compound, case, functional, remark, stored energy of the relaxed damage [eV]
AlF₃, "lattice F atom given an initial recoil energy, α-AlF₃ structure, PKA bonded to 2 Al, 176-atom cell, T = 0 K, PKA direction [-0.81 -0.19 1 0.1], 79° off the closest bond direction, path passing 0.8 Å from the F atom 3.3 Å downstream, one run with E_PKA = 35.7 eV", RPBE on r2SCAN geometries, "not checked against measurements; may depend on the cell's size, as an interstitial ended nearer an image of its vacancy", 5.53